Simulation summary

We ran DD-PBE0 on an extra H2O (molecular or dissociated to form two hydroxyls) in amorphous Ga2O3 (mean over sites beside voids) (remark: a learned potential made the glass; not checked against measurements, and a related check on crystals missed) and found that its energy as two hydroxyls less that as the whole molecule is -0.46 eV.

We ran HISS on one extra water molecule, undissociated or as two hydroxyl groups, in amorphous Ga-Zn oxide with Ga:Zn = 1:2 (at a site beside a void where it rests at charge 0 as two hydroxyls, with O bonded to Ga at 1.86 Å, Ga at 1.88 Å, and O bonded to Zn at 2.01 Å, Zn at 2.06 Å, Zn at 2.07 Å) (remark: a learned potential made the glass; not checked against measurements, and a related check on crystals missed; one site in one model; includes a lasting rearrangement of the glass) and found that its energy as two hydroxyls less that as the whole molecule is -0.48 eV.